Q: What does PBEsol ΔSCF on r2SCAN+rVV10 geometries give for an F atom (in F4HMoO; bonded to Mo) of the adsorbed product of the step O-MoF5* + H2O → O-MoF4(OH)* + HF (earlier: MoF6 binds at O-H and loses F as HF) on hydroxylated α-Al2O3(0001), with 15.3 bridging OH per nm² (coverage 0.73 per nm²) (remark: not checked against measurements; the product may have lower forms; less sure, as electrons probably drifted into a level that the hole pulls down)?
A: The F 1s core-level shift with respect to Mo-bound F in gaseous MoF₆ is -4.36 eV.